Simulation summary

Crystal	Space group	Case	Method	Remark	Result
rhombohedral barium titanium oxide	R3m, No. 160	point defect Sr_Ti	r²SCAN	-	nearest-neighbour Sr–O distance, charge state 0 2.28 Å; off-center displacement of Sr (charge state 0) 0.30 Å
unbroken Al-Sn bond near the interface between amorphous Al2O3 and SnO(001)	-	0.7 Å into the SnO from interface 1, total charge 0, reaction: Al-Sn + HF → Al-F + H-Sn	RPBE	one path at one site in one model; may include a change elsewhere in the stack; not checked against measurements	initial-state energy relative to the isolated neutral site and gas-phase HF 0.11 eV
vacant O site near the interface of SiO2 on both polar faces of Al0.25Ga0.75N	-	1.1 Å into the amorphous SiO2 from interface 2, the N face, (000-1), of Al0.25Ga0.75N against SiO2, total charge 0, reaction: Si-Si + H2O → Si-OH + H-Si	r2SCAN + harmonic transition-state theory	one path at one site in one model; the bonds that change differ from those named; an end point may not be fully relaxed; more than one step, with one saddle converged; the reactants have a lower arrangement; only H's modes are counted, with one too many at the saddle; no tunnelling; not checked against measurements	KIE (kH/kD) of the forward reaction at 125 °C 1.7; KIE (kH/kD) of the forward reaction at 400 °C 1.4
hafnium zirconate	Pc, No. 7	O_i-O_i complex, polar orthorhombic phase, Hf and Zr in alternate (001) planes, charge +2, at a 3-fold site of O, C1 symmetry, local vibrational mode: the 2nd highest of 3, mainly a stretch of O-O	RPBE at r2SCAN's lattice	its lab check passed, but had no case like this; the structure may be metastable in r2SCAN	vibrational wavenumber in the harmonic approximation using a cell with 96 sites and a single k point 863 cm⁻¹
amorphous Ga-Zn oxide (Ga:Zn = 2:1)	-	Ga atom (bonded to 5 O at 1.88 to 2.21 Å), defect-free, quenched sample 4	r2SCAN with semicore states	such values missed their lab check; a learned potential made the glass	⁷¹Ga quadrupolar coupling constant C_Q -13.3 MHz
reaction W(cyclo[CCHCHCHCHCH])* → W* + cyclo[CCHCHCHCHCH]* on Si-terminated tetragonal WSi2(112) precovered with 14.5 Si per nm²	-	cell cross-section 1.24 nm^2	rev-vdW-DF2	this method missed its lab check on clean surfaces' barriers; the search may have missed a lower arrangement of the layer; the clean surface's value is doubtful	transition-state destabilization relative to the clean surface, both energies referenced to the gas (positive = less stable) -0.08 eV
Hf-substituted GaN (P63mc, Ga-site dopant fraction 6.25%, dopant concentration 2.7×10²¹ cm⁻³)	-	periodically doped with neutral impurities, r2SCAN cell parameters from before doping, excluding SOC	HSE06 on r2SCAN geometries	this method missed its lab check	Burstein–Moss shift ΔEBM (undoped host, rigid bands, same electron concentration) 2.235 eV; electron effective mass from the plasma frequency (undoped host, rigid bands, same n) 0.613 m_0; unscreened Drude plasma frequency of the pure host with equivalent rigid-band electron doping 2.49 eV
H_i defect in amorphous In-Hf-Zn oxide, cation ratio In:Hf:Zn = 3:1:2	-	number of atoms: 145, sample index: 4	HSE06 + transition-state theory with r2SCAN prefactors	a learned potential made the glass; the activation energy is too high, to judge by measurements on In-Ga-Zn oxides	Arrhenius Ea of defect diffusivity D, charge +1, 100–400 °C 1.17 eV; log10 of the Arrhenius prefactor of the diffusivity in cm²/s for charge +1 between 100 and 400 °C -2.5